Compound; Case; Method; Remark; Thermochemical threshold E_th(0 K) [eV]
electron-induced dipolar dissociation of gaseous C2H into C⁻ and CH⁺; parent molecule: ethynyl radical; PBE0-D3(BJ)//ωB97X-D3(BJ); not checked against measurements; 17.31
the gas-phase dissociative electron attachment e⁻ + GeH(OH)3 → GeH(OH)2 + OH⁻; -; CCSD(T)//ωB97X-D3(BJ); not checked against measurements; 2.84
gas-phase ion-pair formation e⁻ + NiF(dmamp) → NiF⁻ + dmamp⁺ (rearranged) + e⁻; dmamp: 1-dimethylamino-2-methyl-2-propoxo; PBE0-D3(BJ)//ωB97X-D3(BJ); "not checked against measurements; a ground state's spin is unsure"; 7.87
gas-phase electron-impact dissociative ionization e + SiHCl → SiH⁺ + Cl + 2e; -; r2SCAN-D4//ωB97X-D3(BJ); not checked against measurements; 12.61
gas-phase electron-impact dissociative ionization e + SnHCl → SnH⁺ + Cl + 2e; -; B2GP-PLYP-D3(BJ)//ωB97X-D3(BJ); not checked against measurements; 11.09
the gas-phase ion-pair formation e⁻ + SnHI3 → SnI3⁺ + H⁻ + e⁻; -; r2SCAN-D4//ωB97X-D3(BJ); not checked against measurements; 9.59
the gas-phase ion-pair formation e⁻ + MgClI → MgCl⁺ + I⁻ + e⁻; -; B2GP-PLYP-D3(BJ)//ωB97X-D3(BJ); not checked against measurements; 8.20
dissociative electron attachment to gas-phase RuCl3 yielding Cl⁻ and RuCl2; -; r2SCAN-D4//ωB97X-D3(BJ); not checked against measurements; -0.78
gas-phase ion-pair formation e⁻ + SbEt → Sb⁻ + C2H5⁺ + e⁻; -; r2SCAN-D4//ωB97X-D3(BJ); not checked against measurements; 9.01
gas-phase dissociative ionization e⁻ + Rh(EtCp)(C2H4)2 → Rh(EtCp)(C2H4)⁺ + C2H4 + 2 e⁻; -; r2SCAN-D4//ωB97X-D3(BJ); not checked against measurements; 8.19
gas-phase dissociative ionization e⁻ + AlMe2(NMe3) → AlMe(NMe3)⁺ + CH3 + 2 e⁻; -; r2SCAN-D4//ωB97X-D3(BJ); not checked against measurements; 8.15
gas-phase electron-impact dissociative ionization e + HfH2Cl → HfHCl⁺ + H + 2e; -; CCSD(T)//ωB97X-D3(BJ); not checked against measurements; 10.36
capture of a free electron by vapor-phase TiF4(NH3) with dissociation to TiF4⁻ + NH3; -; PBE0-D3(BJ)//ωB97X-D3(BJ); not checked against measurements; -0.83
EI fragmentation CdCl + e⁻ → Cl⁺ + Cd + 2e⁻ in the gas phase; -; CCSD(T)//ωB97X-D3(BJ); not checked against measurements; 14.70
dissociative electron ionisation of an isolated H2SO4 molecule into SO2(OH)⁺, neutral OH and 2 outgoing electrons; parent molecule: sulfuric acid; r2SCAN-D4//ωB97X-D3(BJ); not checked against measurements; 13.22
the gas-phase dissociative electron attachment e⁻ + SbO → Sb⁻ + O; -; ωB97M-V//ωB97X-D3(BJ); not checked against measurements; 3.03